Simulation summary

AlP in P42/mnm, (001) surface, 11.7 Å film / PBEsol+D3(BJ) / E_vac − E_CBM 4.01 eV
cristobalite-type GeO2 in P4_12_12, (100) slab, thickness t = 7.5 Å / r2SCAN+rVV10 / E_vac − E_CBM 4.43 eV
CdO6SnW in P4_2nm, (100) slab, thickness t = 7.3 Å / HISS / E_vac − E_CBM 4.65 eV
NbO4Ti in Pmma, (100) slab, thickness t = 5.8 Å / HSE06 / E_vac − E_CBM 3.67 eV
Ca2CdI6 in P-31m, freestanding sheet, 1 monolayer / HSE06+D3 / E_vac − E_CBM 3.39 eV
Ba2N3Ta in C2/c, (001) slab, thickness t = 13.2 Å / HSE06 / E_vac − E_CBM 1.26 eV
S4SnZr in Pmc2_1, freestanding sheet, layer count 2 / LDA / E_vac − E_CBM 6.59 eV
TaOI2 in C2/m, sheet, 1 layer / rVV10 / E_vac − E_CBM 4.19 eV